CuAl7 intermetallic in Fmmm, no. 69
functional: PET-OMat-S (machine-learned potential)
volume: 16 Å³/atom

TiMoP2 (titanium molybdenum phosphide) in P-3m1, no. 164
functional: GGA-PBEsol
remark: without LO-TO splitting
top optical phonon: 422 cm-1

Sn2ZrS4Te2 in P3m1, no. 156
functional: vdW-DF3-opt2
volume: 25 Å³/atom

NbTiSi2 (niobium titanium silicide) in Amm2, no. 38
functional: r2SCAN meta-GGA
density: 5.442 g/cm³
mean distance to the nearest neighbour: 2.480 Å
lattice constant a: 3.664 Å
lattice constant b: 3.490 Å
lattice constant c: 9.400 Å
mean distance from the Nb site to its 7 nearest neighbours: 2.641 Å

CsLi2VO4 in I-42m
functional: LMBJ
remark: doubtful
hole mass (harmonic mean over directions): 1.681 m_e

Cs4HgP2 in R-3m
functional: GAM
lowest optical phonon at the zone centre (negative if imaginary): 36.76 cm⁻¹

Sr2SeTe in P4/mmm, no. 123
functional: GGA-PBEsol
energy of formation: -1.9 eV/atom

Sr2CaPbTe4 in P2/m
functional: HSE06 hybrid DFT
remark: without LO-TO splitting
top optical phonon: 174 cm-1

WRuIr2 in P4/mmm
functional: GGA-PBEsol
phonon-limited resistivity at 300 K: 11 μΩ cm

Ba2HFCl2 in P-4m2, no. 115
functional: HSE12
remark: doubtful
hole mass (harmonic mean over directions): 3.716 m_e

Hf2S in P63/mmc, +2.4% biaxial strain in the (10-10) plane
functional: r2SCAN meta-GGA
remark: doubtful
density of states within about 0.2 eV of the Fermi level: 0.492 states/eV per atom

chalcopyrite CuBSe2, biaxially strained by -1.5% in the (100) plane
functional: HSE06 hybrid DFT
calculated band gap: 2.3 eV

Ba2AuO4 (barium gold oxide) in I4/mmm, no. 139
functional: HSE06 hybrid DFT
energy of formation: -1.6 eV/atom

CdHe2TiF6 in Fm-3m, no. 225
functional: GGA-PBEsol
lowest optical phonon at the zone centre (negative if imaginary): 35.49 cm⁻¹
mean electronic relative permittivity: 2.416
long-wavelength refractive index (mean over directions): 1.554
birefringence (extraordinary less ordinary index): 0.000

Fe3Pt6Mn2Ni intermetallic in C2/m, no. 12
functional: MACE-MPA-0 (machine-learned potential)
remark: not the ground state
transverse speed of sound in a polycrystal: 2.261 km/s
elastic Debye temperature: 311.3 K

CsLaS2 (cesium lanthanum sulfide) in R3m, no. 160
functional: HSE06 hybrid DFT
calculated smallest direct gap: 3.647 eV